Formula  Space group  Case  Method  Remark  Result
Hf$_{2}$Ag$_{2}$ZnF$_{14}$  C2/m  at 5 GPa  HSE06 hybrid DFT  -  computed smallest direct gap 1.468 eV
NaLi3O4  P1  Cm order  HSE06 hybrid DFT  doubtful: the cells may differ in a second way, such as a distortion that only some of them made, so their differences needn't come from the stated change  computed band gap 4.2 eV
C$_{10}$H$_{8}$Br$_{2}$F$_{2}$Sb$_{2}$Ni  P$\bar{1}$  -  rVV10  -  volume 13 Å³/atom
YbCu2  Fd-3m  on the lattice of YbPt2  TPSS  4f moments left out  density of states within about 0.2 eV of the Fermi level 0.688 states/eV per atom; largest spin moment on one atom 0.000 μB
Co$_{3}$PdPt$_{2}$  Amm2  treated as non-magnetic  r2SCAN meta-GGA  -  density of states within about 0.4 eV of the Fermi level 2.283 states/eV per atom
SnMoSe4  I41md  -  DFT (PBEsol)  -  energy of formation -0.2 eV/atom
Fr$_{3}$RbCu$_{4}$  Pmmm  constrained to the Fr$_{3}$RbAu$_{4}$ lattice  r2SCAN meta-GGA  -  mean distance to the nearest neighbour 3.660 Å; mean distance from the Cu site to its first shell of neighbours 3.871 Å
Cr$_{5}$Rh  P4/mmm  -  optB86b-vdW  doubtful  density of states within about 0.2 eV of the Fermi level 0.936 states/eV per atom; spin polarisation near the Fermi level 67.68 %; largest spin moment on one atom 1.936 μB
AcCuTeO$_{6}$  P312  -  mBEEF  -  net moment 0.2 μB/atom
La$_{2}$Sc$_{2}$HfZrPt$_{4}$  C222  applied [100]–[001] shear of +4.5%  HSEsol+SOC  -  density of states within about 0.2 eV of the Fermi level 0.720 states/eV per atom
HfPd$_{8}$  I4/mmm  uniaxial [001] strain of +2%  DFT (PBEsol)  -  density of states within about 0.2 eV of the Fermi level 0.968 states/eV per atom; energy relative to the unstrained cell 2.299 meV/atom; uniaxial stress, positive in tension 2.252 GPa
ZnPb$_{4}$S$_{3}$Se$_{2}$  I4/mmm  -  MS-PBEl  -  computed smallest direct gap 1.235 eV
RbCoO$_{6}$I  P312  -  DFT (PBEsol)  -  energy of formation -0.9 eV/atom
ZrWMo$_{2}$S$_{8}$  P$\bar{6}$m2  -  rev-vdW-DF2  -  energy of formation -1.1 eV/atom
GdZn$_{2}$SiGe  P4/mmm  -  DFT (PBEsol)  -  lattice constant a 4.009 Å; lattice constant c 11.01 Å; density 7.298 g/cm³; mean distance to the nearest neighbour 2.592 Å
SrAl2O4  P21  -1.5% biaxial strain in the (100) plane, other dimensions held  DFT (PBEsol)  -  energy relative to the unstrained cell 3.693 meV/atom; mean in-plane stress, positive in tension -2.630 GPa
GeSn$_{8}$C  R3m  at 0.5 GPa  DFT (PBEsol)  -  density of states within about 0.2 eV of the Fermi level 0.227 states/eV per atom
Pb$_{6}$SSe$_{2}$Te$_{3}$  C2/m  -  PET-MAD-S 1.6 (machine-learned potential)  -  lowest optical phonon at the zone centre (negative if imaginary) 28.33 cm⁻¹
Sc$_{6}$NiPt$_{3}$Cu$_{6}$  P$\bar{6}$  -  DFT (PBEsol)  -  density of states within about 0.4 eV of the Fermi level 0.698 states/eV per atom
Ba$_{2}$In$_{7}$Sn  P$\bar{4}$m2  uniaxial [110] strain of -0.5%  r2SCAN meta-GGA  doubtful  density of states within about 0.2 eV of the Fermi level 0.259 states/eV per atom
VCrMnGe  F$\bar{4}$3m  uniaxial [110] strain of -1.2%  DFT (PBEsol)  doubtful  orbital moment of the most magnetic element 0.012 μB; energy relative to the unstrained cell 1.483 meV/atom; uniaxial stress, positive in tension -3.141 GPa
LiScTe2  Pmma  -  DFT-LDA  doubtful: it includes the strain energy of another functional's geometry  energy relative to the P-3m1 order 59.38 meV/atom
Zn$_{2}$VSe$_{4}$  I$\bar{4}$  (001) plane strained biaxially by -1.2%  r2SCAN meta-GGA  -  volume 24 Å³/atom
AuInGeSe$_{2}$S$_{2}$  C2  uniaxial [100] strain of -1.6%  r2SCAN meta-GGA  -  mean electron mass 0.16 m_e